Q: What does PBEsol+SOC give for AgCuAsO4 [I-4]?
A: The net spin moment is 0.14 μB/atom.

Task: estimate the MACE-MPA-0 (machine-learned potential) result for tetragonal Ga1 Na1 Te2 [I-42d, no. 122].
Answer: ω_max(Γ) of the simulation cell 187.6 1/cm

Task: estimate the TM result for orthorhombic Cs1 Te3 V1 [C2221, no. 20].
Answer: ΔH_f -0.63 eV per atom

Q: What does PBEsol give for hexagonal Ag1 Sn1 Y1 [P-6m2, no. 187]?
A: The elastic-constant Debye temperature T_D is 288.8 K.

Task: estimate the r2SCAN+SOC result for CuTl3Sb2Te2 [P-4m2].
Answer: DOS within ~0.2 eV of E_F 0.115 states/eV per atom

Task: estimate the r2SCAN result for cubic Fe1 Pb1 Ru1 Zr1 [F-43m, no. 216] (in the ZrRuFeSn lattice).
Answer: net spin moment 0.00 μB/atom

Q: What does MS2 give for trigonal Au1 Bi1 In2 Sn1 [P3m1, no. 156]?
A: The DOS within ~0.2 eV of E_F is 0.490 states/eV per atom.

Task: estimate the HSE06+D3 result for tetragonal Cl4 Pb1 [I-42m, no. 121] (at p = 6 GPa).
Answer: computed smallest direct gap 2.598 eV

Task: estimate the HSE06+BSE result for tetragonal ordered Hf0.5Zr0.5O2 [I-4m2, no. 119] (at p = 2.5 GPa).
Answer: lowest direct exciton binding energy 0.584 eV, first bright exciton energy E_X 5.143 eV and n at 589 nm including e–h interaction 2.140

Task: estimate the HSE12s result for orthorhombic Hf1 In1 Sn1 [Cmcm, no. 63].
Answer: computed E_g 0.00 eV

Task: estimate the rVV10 result for trigonal S1 Se2 Sn3 Te3 [P3m1, no. 156] (in the Pt3SSe2Te3 lattice).
Answer: lowest q = 0 optical phonon frequency ν_opt (minus sign if imaginary) 36.33 1/cm

Q: What does r2SCAN give for tetragonal Au1 Cu3 Hg4 [P4/mmm, no. 123] (in the AuCu3Zn4 lattice)?
A: The lowest q = 0 optical phonon frequency ν_opt (minus sign if imaginary) is 92.78 1/cm.